Ru_4 cluster adsorbed on Ti(0001), lowest form found, unreacted with the surface by GGA-PBEsol (remark: the same calculation in r2SCAN+rVV10 missed its lab check; includes a change of the slab's own moment; the program warned about an electronic state; the slab's magnetism may be an artefact) -> binding energy per atom against isolated adatoms (positive if bound) -0.07 eV, energy to detach one atom as an isolated adatom -0.06 eV